First-principles data

compound	space group	case	functional	remark	work function [eV]
Cs4O4Pt	-	(010) film, ~13 Å thick, indexed on the ordered crystal's axes	BEEF-vdW	-	3.65
Ru6Ta5Zr(001) surface	P2/m	slab thickness = 6.8 Å	HSE06	-	4.79
GaNbZr(100) surface	I4/mmm	slab thickness = 3.8 Å	r²SCAN+SOC	-	3.73
ordered Hf0.75Ti0.25Bi	Pmmn	sheet, layer count 1	r²SCAN+D3(BJ)	-	4.40
Al2Cu5Si(100) surface	I4/mmm	slab thickness = 3.8 Å	r²SCAN+D4	-	4.52
GaIn6Sn2(100) surface	C2/m	slab thickness = 12.4 Å	GGA-PBEsol	-	4.11
NiRhRu4(11-20) surface	P3m1	slab thickness = 8.0 Å	r²SCAN	-	4.44
Ni2TaTe3	-	nickel-site palladium (9-fold site) in a sheet, 1/12 substitution	GGA-PBEsol	doubtful: the result may have an error that comes from the set-up or the analysis	4.56
ordered RhAs0.5Sb0.5(001) surface	P2_1/c	slab thickness = 11.5 Å	r²SCAN+SOC	-	4.79
PdSe2Sn	-	(11-20) film, ~8 Å thick, indexed on the ordered crystal's axes	HSE06	-	4.58
Pt2PdIn4	R-3m	(10-11) surface, 7.2 Å film	r²SCAN	-	4.27
Nb4PtTa5	-	(110) film, thickness ≈ 9 Å, indexed as {110} in the underlying cubic cell	r²SCAN	-	4.67